GFN1-xTB (tight binding) predicts that In2Al2NP3 [Pmm2] (+1.5% uniaxial strain along [010]) has a volume of 21.2 Å³/atom.

PET-OMAD-S (machine-learned potential) gives MoTa3 [Immm] (at 8 GPa) (remark: without LO-TO splitting) a highest zone-center phonon of 238 cm-1.

AM05 predicts that NiSi2P3 [Imm2] (+1% uniaxial strain along [100]) has a density of states within about 0.2 eV of the Fermi level of 0.253 states/eV per atom.

DFT (LDA) gives LiZn2GaS4 [I-42m] (remark: without LO-TO splitting) a highest zone-center phonon of 432 cm-1.

AM05 predicts that TeSeO6 [R-3] (-1.2% uniaxial strain along [0001]) has a mean electronic relative permittivity of 5.939 and a long-wavelength refractive index (mean over directions) of 2.437.

DFT-PBEsol predicts that FrLiCdTeSe [C222_1] has a formation energy of -0.94 eV/atom.

OFR2 gives HfIn2Zn [I-4m2] a density of states within about 0.2 eV of the Fermi level of 0.631 states/eV per atom and a mean Fermi velocity of 5.130 10⁵ m/s.

DFT-r2SCAN gives AuAlSe2 [C2/c] an electron effective mass of 0.30 m_e.

PET-OMat-S (machine-learned potential) predicts that Cu4AgAl5 [P4/mmm] has a formation energy of -0.14 eV/atom.

PBEsol+DMFT gives V4ZnC2P [P-6m2] a largest lasting moment of a d shell in the paramagnet of 0.145 μB, a largest instantaneous moment of a d shell of 1.802 μB and a mass enhancement of the quasiparticles of 1.208.

DFT-r2SCAN predicts that CuGeSiP3 [Cm] has a formation energy of -0.20 eV/atom.

SCAN+rVV10 gives radium selenide (RaSe) [Fm-3m] (on the lattice of RaTe) a calculated band gap of 2.32 eV.

DD-RSH-CAM gives CsSrCO3F [P-6m2] (+1.5% biaxial strain in the (11-20) plane, other dimensions held) a calculated band gap of 9.00 eV.

r2SCAN-L gives Ca2Ga4SO7 [R3m] a volume of 12.6 Å³/atom.

PET-MAD-S 1.6 (machine-learned potential) predicts that Ba2SrIn2AsP3 [Cm] has a transverse speed of sound in a polycrystal of 2.199 km/s and an elastic Debye temperature of 237.7 K.

DFT-PBEsol gives indium orthovanadate (InVO4) [I4_1/amd] a static dielectric constant of 21.1.

DFT-HSE06 predicts that NbRuIrMo [Pmmm] has a transverse speed of sound in a polycrystal of 2.928 km/s and an elastic Debye temperature of 396.6 K.

WC gives Ir2ZnAl [I4/mmm] a calculated band gap of 0.00 eV.

SCAN+rVV10 gives K2TiTaO6 [Fm-3m] a formation energy of -2.79 eV/atom.

DFT-PBEsol gives MoV2C2 [R-3m] a lowest optical phonon at the zone centre (negative if imaginary) of 175.1 cm⁻¹.

r2SCAN+rVV10 gives NbNiCo4 [F-43m] a density of states within about 0.2 eV of the Fermi level of 1.157 states/eV per atom, a spin polarisation near the Fermi level of -58.22 % and a largest spin moment on one atom of 1.762 μB.

DFT-PBEsol gives Mo2Si [P-31m] a lowest optical phonon at the zone centre (negative if imaginary) of -36.67 cm⁻¹.

DFT-HSE06 gives NiIn2 [Fm-3m] a calculated band gap of 0.00 eV.

r2SCAN+D3(BJ)+SOC predicts that TiZnBi [I4/mmm] has a calculated band gap of 0.00 eV.